the transition state in the aqueous cleavage of the Zn-O bond of Zn(OH)(H2O)2-OZn(OH)(H2O)2 (a cluster model of an oxide of In, Ga, Zn or Sn, such as IGZO or ITO) by acid hydrolysis with H3O⁺, 3 further explicit waters, etchant at 1 mol/L, hydrolysis; at this point: Zn-O breaks
functional: B3LYP-D4/C-PCM
interatomic distance r(Zn-O) for the bond to the departing group: 2.639 Å

first transition state in the aqueous cleavage of the Zn-O bond of Zn(OH)(H2O)2-OIn(OH)2(H2O) (a cluster model of an oxide of In, Ga, Zn or Sn, such as IGZO or ITO) by oxalic acid, 3 further explicit waters, etchant at 1 mol/L, a path on which the metal first binds the new group; at this point: Zn-O forms
functional: B3LYP-D4/C-PCM
incipient Zn–O bond length: 2.456 Å
angle of the bond being formed to the leaving-group bond: 88 °